transition state of the gas-phase reaction Mo(N(CH3)2)4 + C6H5OH → Mo(OC6H5)(N(CH3)2)3 + HN(CH3)2, singlet path; second reactant: a molecular model of a phenolic hydroxyl; surface modeled: an oxidised carbon mask, or a resist
functional: ωB97X-D3(BJ)
magnitude of the imaginary frequency: 822 cm-1
total Hirshfeld charge on the first reactant's atoms: 0.16 e

transition state of the gas-phase silylation Ir(EtCp)(CO)2 + SiH4 → Ir(SiH3)(CO)2 + EtCpH, singlet path, step 2 of 2; EtCpH: 1-ethylcyclopentadiene
functional: ωB97X-D3(BJ)
magnitude of the imaginary frequency: 775 cm-1
Ir-H distance (additional bond between the two reactants): 1.69 Å
Ir-H Mayer bond order (additional bond between the two reactants): 0.51
C-Si distance (additional bond between the two reactants): 2.91 Å
C-Si Mayer bond order (additional bond between the two reactants): 0.12
total Hirshfeld charge on the first reactant's atoms: 0.08 e

transition state for the gas-phase abstraction reaction Hf(CH3O)4 + NH2 → Hf(CH3O)3(HCHO) + NH3, doublet reaction channel
functional: ωB97X-D3(BJ)
magnitude of the imaginary frequency: 897 cm-1
Hf-N distance (additional bond between the two reactants): 2.41 Å
Hf-N Mayer bond order (additional bond between the two reactants): 0.31
total Hirshfeld charge on the first reactant's atoms: -0.10 e
net spin population on the first reactant's atoms: 0.39

first transition state (TS1) along the pathway by which HBr breaks the Hf–O bond of Hf(OH)3-OHf(OH)3 (a cluster representing HfO2) in water, 3 further explicit waters, etchant at 1 mol/L, its parts already together, a path on which the metal first binds the new group; at this point: Hf-Br forms
functional: B3LYP-D4/C-PCM
magnitude of the imaginary frequency: 46 cm-1

transition state for the gas-phase abstraction reaction IrH(PF3)4 + CH3 → Ir(PF3)4 + CH4, doublet reaction channel
functional: ωB97X-D3(BJ)
magnitude of the imaginary frequency: 210 cm-1
total Hirshfeld charge on the first reactant's atoms: -0.04 e
net spin population on the first reactant's atoms: 0.19

transition structure for CoH(SiH2Cl)Cl(PF3)3 formation from CoH(PF3)3 and SiH2Cl2 by gas-phase oxidative addition, on the singlet potential energy surface
functional: ωB97X-D3(BJ)
magnitude of the imaginary frequency: 101 cm-1
total Hirshfeld charge on the first reactant's atoms: 0.09 e

the transition state of the gas-phase protolysis Ru(EtCp)(dmpd) + HCOOH → Ru(HCOO)(dmpd) + EtCpH, singlet path; EtCpH: 1-ethylcyclopentadiene, dmpd: 2,4-dimethylpentadienyl
functional: ωB97X-D3(BJ)
magnitude of the imaginary frequency: 220 cm-1
total Hirshfeld charge on the first reactant's atoms: 0.54 e

the transition state of the gas-phase abstraction Rh(EtCp)(CO)2 + Br → Rh(cyclo[C(CHCH3)CHCHCHCH])(CO)2 + HBr, doublet path
functional: ωB97X-D3(BJ)
magnitude of the imaginary frequency: 921 cm-1
total Hirshfeld charge on the first reactant's atoms: 0.24 e
net spin population on the first reactant's atoms: 0.72

gas-phase protonolysis TS for TiF2I2 + HF → TiF3I + HI, on the singlet potential energy surface
functional: ωB97X-D3(BJ)
magnitude of the imaginary frequency: 768 cm-1
total Hirshfeld charge on the first reactant's atoms: 0.05 e

first transition state in the aqueous cleavage of the Ti-N bond of Ti(OH)3-NHTi(OH)3 (a cluster model of the oxidised surface of a nitride of Ti) by HF with H3O⁺, 3 further explicit waters, etchant at 1 mol/L, its parts already together, a path on which the metal first binds the new group; at this point: Ti-F forms
functional: B3LYP-D4/C-PCM
magnitude of the imaginary frequency: 88 cm-1

transition state of the gas-phase abstraction Rh(EtCp)(chd) + CH3 → Rh(cyclo[C(CHCH3)CHCHCHCH])(chd) + CH4, doublet path; chd: 1,3-cyclohexadiene
functional: ωB97X-D3(BJ)
magnitude of the imaginary frequency: 1623 cm-1
total Hirshfeld charge on the first reactant's atoms: 0.02 e
net spin population on the first reactant's atoms: 0.46

the transition state of the gas-phase protolysis NbCp(CO)4 + HCl → NbCl(CO)4 + CpH, singlet path
functional: ωB97X-D3(BJ)
magnitude of the imaginary frequency: 313 cm-1
total Hirshfeld charge on the first reactant's atoms: 0.43 e

activated complex through which Rh(C2H5)2Cl and Zn(C2H5)2 exchange ligands in the gas phase to form Rh(C2H5)3 and Zn(C2H5)Cl, on the singlet potential energy surface
functional: ωB97X-D3(BJ)
magnitude of the imaginary frequency: 60 cm-1
Rh-Zn distance (additional bond between the two reactants): 2.40 Å
Rh-Zn Mayer bond order (additional bond between the two reactants): 0.36
Rh-C distance (additional bond between the two reactants): 2.37 Å
Rh-C Mayer bond order (additional bond between the two reactants): 0.19
Rh-H distance (additional bond between the two reactants): 1.94 Å

transition state of the gas-phase protolysis Ta((CH3)3CN)(N(CH3)2)3 + H2O2 → Ta((CH3)3CN)(N(CH3)2)2(OOH) + HN(CH3)2, on the singlet potential energy surface
functional: ωB97X-D3(BJ)
magnitude of the imaginary frequency: 595 cm-1
total Hirshfeld charge on the first reactant's atoms: 0.12 e

transition structure for gas-phase silyl-group transfer between MoO2I2 and SiHCl3 to form MoO2(SiCl3)I and HI, on the singlet potential energy surface
functional: ωB97X-D3(BJ)
magnitude of the imaginary frequency: 330 cm-1
Mo-H distance (additional bond between the two reactants): 2.11 Å
Mo-H Mayer bond order (additional bond between the two reactants): 0.16
total Hirshfeld charge on the first reactant's atoms: 0.01 e

the transition state of the gas-phase ligand exchange Mo(CH2CHCH2)Cp(CO)2 + SiH3N(CH3)2 → Mo(N(CH3)2)Cp(CO)2 + SiH3CH2CHCH2, singlet path
functional: ωB97X-D3(BJ)
magnitude of the imaginary frequency: 198 cm-1
total Hirshfeld charge on the first reactant's atoms: 0.24 e

transition state of the gas-phase protolysis Ti(CH3)(NH2)Cp2 + NH3 → Ti(NH2)2Cp2 + CH4, on the singlet potential energy surface
functional: ωB97X-D3(BJ)
magnitude of the imaginary frequency: 349 cm-1
total Hirshfeld charge on the first reactant's atoms: -0.09 e

TS of the addition reaction MoO2Cl2(g) + H2S(g) → MoO(OH)(SH)Cl2(g), on the singlet potential energy surface
functional: ωB97X-D3(BJ)
magnitude of the imaginary frequency: 1503 cm-1
total Hirshfeld charge on the first reactant's atoms: -0.07 e

transition state of the gas-phase ligand exchange Hf(N(CH3)2)3Cp + Al(CH3)3 → Hf(N(CH3)2)2(CH3)Cp + Al(N(CH3)2)(CH3)2, on the singlet potential energy surface
functional: ωB97X-D3(BJ)
magnitude of the imaginary frequency: 54 cm-1
total Hirshfeld charge on the first reactant's atoms: 0.08 e

transition structure for gas-phase silyl-group transfer between MoOF4 and Si2Cl6 to form MoO(SiCl3)F3 and SiCl3F, on the singlet potential energy surface
functional: ωB97X-D3(BJ)
magnitude of the imaginary frequency: 135 cm-1
Mo-Cl distance (additional bond between the two reactants): 2.73 Å
Mo-Cl Mayer bond order (additional bond between the two reactants): 0.45
total Hirshfeld charge on the first reactant's atoms: 0.16 e

the transition state of the gas-phase ligand exchange Rh(EtCp)(chd) + Al(CH3)3 → Rh(CH3)(chd) + Al(EtCp)(CH3)2, singlet path, step 1 of 2; chd: 1,3-cyclohexadiene
functional: ωB97X-D3(BJ)
magnitude of the imaginary frequency: 117 cm-1
total Hirshfeld charge on the first reactant's atoms: 0.28 e

activated complex through which B(CH2CH3)(CH3)2 and Zn(C2H5)2 exchange ligands in the gas phase to form B(CH2CH3)2(CH3) and Zn(C2H5)(CH3), S = 0 pathway, step 1 of 2
functional: ωB97X-D3(BJ)
magnitude of the imaginary frequency: 210 cm-1
total Hirshfeld charge on the first reactant's atoms: -0.16 e

the transition state of the gas-phase reaction Ru(acac)2(CO) + SiH3OH → RuH(OSiH3)(acac)2(CO), singlet path; second reactant: a molecular model of a lone silanol, in its smallest model; surface modeled: silica; acac: acetylacetonate
functional: ωB97X-D3(BJ)
magnitude of the imaginary frequency: 260 cm-1
C-H distance (additional bond between the two reactants): 1.39 Å
C-H Mayer bond order (additional bond between the two reactants): 0.36
total Hirshfeld charge on the first reactant's atoms: 0.41 e

gas-phase protonolysis TS for MoO2BrI + HI → MoO2I2 + HBr, on the singlet potential energy surface
functional: ωB97X-D3(BJ)
magnitude of the imaginary frequency: 540 cm-1
total Hirshfeld charge on the first reactant's atoms: -0.11 e